Calculated properties

When Au1 Si1 Te1 in C2/m, #12 is calculated with r2SCAN+rVV10, the imaginary part of the dielectric constant due to interband transitions at 3 eV is 12 and the imaginary part of the dielectric constant due to interband transitions at 5 eV is 7.2. We ran DFT (r2SCAN) on Mn1 Rh1 Sn1 in P6₃/mmc, #194 and found that its imaginary part of the dielectric constant due to interband transitions at 0.5 eV is 20, its imaginary part of the dielectric constant due to interband transitions at 0.75 eV is 10, its imaginary part of the dielectric constant due to interband transitions at 1 eV is 9.9, its imaginary part of the dielectric constant due to interband transitions at 1.25 eV is 13, its imaginary part of the dielectric constant due to interband transitions at 1.5 eV is 18 and its imaginary part of the dielectric constant due to interband transitions at 2 eV is 14.